compound & space group & system & method & average nearest-neighbor distance ⟨d$_{NN}$⟩ [Å] & z$_{max}$ − z$_{min}$ of the slab's atomic positions [Å] & minimum nearest-neighbour distance [Å] \\
\hline
(0001) Co$_{2}$Fe$_{3}$ surface & R-3m & t$_{film}$ = 4.1 Å & PBE & 2.304 & 2.878 & 2.263 \\
ZnTe & F-43m & (110) surface, 4.2 Å film & LDA & 2.517 & 2.570 & 2.517 \\